{"compound": "ZrTaCr4", "space_group": "F-43m", "method": "DFT-r2SCAN", "mean Bader effective charge QB of Zr [e]": 1.39, "mean Bader effective charge QB of Ta [e]": 0.50, "mean Bader effective charge QB of Cr [e]": -0.47}
{"compound": "Cu₄RhMg", "space_group": "F-43m", "method": "DFT-r2SCAN", "mean Bader effective charge QB of Mg [e]": 1.63, "mean Bader effective charge QB of Rh [e]": -0.72, "mean Bader effective charge QB of Cu [e]": -0.23}
{"compound": "Cu₂Ba₂TeSeF₂", "space_group": "P4mm", "method": "DFT-r2SCAN", "mean Bader effective charge QB of Ba [e]": 1.57, "mean Bader effective charge QB of Cu [e]": 0.28, "mean Bader effective charge QB of Te [e]": -0.91, "mean Bader effective charge QB of Se [e]": -1.06, "mean Bader effective charge QB of F [e]": -0.86}
{"compound": "Mn2P5O15", "space_group": "P2/c", "method": "r2SCAN+U", "mean Bader effective charge QB of Mn [e]": 1.85, "mean Bader effective charge QB of P [e]": 3.89, "mean Bader effective charge QB of O [e]": -1.54}
{"compound": "Al₂Sr₃Si₄", "space_group": "C2/m", "method": "DFT-r2SCAN", "mean Bader effective charge QB of Sr [e]": 1.33, "mean Bader effective charge QB of Al [e]": 1.62, "mean Bader effective charge QB of Si [e]": -1.81}
{"compound": "PbInRh₃S₂", "space_group": "R-3m", "method": "DFT-r2SCAN", "mean Bader effective charge QB of Rh [e]": -0.12, "mean Bader effective charge QB of In [e]": 0.82, "mean Bader effective charge QB of Pb [e]": 0.72, "mean Bader effective charge QB of S [e]": -0.59}
{"compound": "Sn3AsSe2", "space_group": "I4/mmm", "method": "r2SCAN+rVV10", "mean Bader effective charge QB of Sn [e]": 0.85, "mean Bader effective charge QB of As [e]": -0.78, "mean Bader effective charge QB of Se [e]": -0.89}
{"compound": "KRh(SO4)2", "space_group": "C2/m", "method": "DFT-r2SCAN", "mean Bader effective charge QB of K [e]": 0.91, "mean Bader effective charge QB of Rh [e]": 1.58, "mean Bader effective charge QB of S [e]": 4.06, "mean Bader effective charge QB of O [e]": -1.33}
{"compound": "ZnCdSr₂O₂Se₂", "space_group": "P3m1", "method": "DFT-r2SCAN", "mean Bader effective charge QB of Sr [e]": 1.58, "mean Bader effective charge QB of Cd [e]": 0.86, "mean Bader effective charge QB of Zn [e]": 0.93, "mean Bader effective charge QB of O [e]": -1.41, "mean Bader effective charge QB of Se [e]": -1.06}
{"compound": "La₃CaGe₂", "space_group": "Pmc2₁", "method": "DFT-r2SCAN", "mean Bader effective charge QB of Ca [e]": 1.29, "mean Bader effective charge QB of La [e]": 0.95, "mean Bader effective charge QB of Ge [e]": -2.08}
{"compound": "Mo₂VCsO₈", "space_group": "P-3m1", "method": "r2SCAN+U", "mean Bader effective charge QB of Cs [e]": 0.91, "mean Bader effective charge QB of V [e]": 2.10, "mean Bader effective charge QB of Mo [e]": 2.76, "mean Bader effective charge QB of O [e]": -1.07}
{"compound": "Y₂TlLiS₄", "space_group": "Cmcm", "method": "DFT-r2SCAN", "mean Bader effective charge QB of Li [e]": 0.87, "mean Bader effective charge QB of Tl [e]": 0.65, "mean Bader effective charge QB of Y [e]": 2.04, "mean Bader effective charge QB of S [e]": -1.40}
{"compound": "Ca3IrAl3Si2", "space_group": "P-62m", "method": "DFT-r2SCAN", "mean Bader effective charge QB of Ca [e]": 1.33, "mean Bader effective charge QB of Ir [e]": -3.71, "mean Bader effective charge QB of Al [e]": 1.34, "mean Bader effective charge QB of Si [e]": -2.14}
{"compound": "VIrP", "space_group": "Pnma", "method": "DFT-r2SCAN", "mean Bader effective charge QB of V [e]": 1.22, "mean Bader effective charge QB of Ir [e]": -0.75, "mean Bader effective charge QB of P [e]": -0.47}
{"compound": "TaZr₂ScO", "space_group": "P4/mmm", "method": "DFT-r2SCAN", "mean Bader effective charge QB of Sc [e]": 1.40, "mean Bader effective charge QB of Zr [e]": 0.95, "mean Bader effective charge QB of Ta [e]": -1.77, "mean Bader effective charge QB of O [e]": -1.53}
{"compound": "Sc3HfZr", "space_group": "C2/m", "method": "DFT-r2SCAN", "mean Bader effective charge QB of Sc [e]": 0.92, "mean Bader effective charge QB of Hf [e]": -1.44, "mean Bader effective charge QB of Zr [e]": -1.33}
{"compound": "Pt₂Ca₆N", "space_group": "P2₁/c", "method": "DFT-r2SCAN", "mean Bader effective charge QB of Ca [e]": 1.26, "mean Bader effective charge QB of Pt [e]": -2.78, "mean Bader effective charge QB of N [e]": -2.03}
{"compound": "La₂PbS₄", "space_group": "I-42d", "method": "DFT-r2SCAN", "mean Bader effective charge QB of Pb [e]": 1.09, "mean Bader effective charge QB of La [e]": 1.92, "mean Bader effective charge QB of S [e]": -1.23}
{"compound": "Ir₃W₂Nb", "space_group": "P4/mmm", "method": "DFT-r2SCAN", "mean Bader effective charge QB of Nb [e]": 1.15, "mean Bader effective charge QB of W [e]": 0.94, "mean Bader effective charge QB of Ir [e]": -1.01}
{"compound": "SnNiS", "space_group": "Pca2₁", "method": "DFT-r2SCAN", "mean Bader effective charge QB of Ni [e]": 0.07, "mean Bader effective charge QB of Sn [e]": 0.70, "mean Bader effective charge QB of S [e]": -0.77}
{"compound": "LaPt4Ga", "space_group": "Cmmm", "method": "DFT-r2SCAN", "mean Bader effective charge QB of La [e]": 1.74, "mean Bader effective charge QB of Pt [e]": -0.62, "mean Bader effective charge QB of Ga [e]": 0.72}
{"compound": "Pd₅MgY₄", "space_group": "P4/mmm", "method": "DFT-r2SCAN", "mean Bader effective charge QB of Y [e]": 1.65, "mean Bader effective charge QB of Mg [e]": 1.55, "mean Bader effective charge QB of Pd [e]": -1.63}
{"compound": "BiSn₄Ba", "space_group": "Immm", "method": "DFT-r2SCAN", "mean Bader effective charge QB of Ba [e]": 1.24, "mean Bader effective charge QB of Sn [e]": -0.26, "mean Bader effective charge QB of Bi [e]": -0.20}
{"compound": "IrZr₆As₂", "space_group": "P-62m", "method": "DFT-r2SCAN", "mean Bader effective charge QB of Zr [e]": 1.08, "mean Bader effective charge QB of Ir [e]": -2.69, "mean Bader effective charge QB of As [e]": -1.89}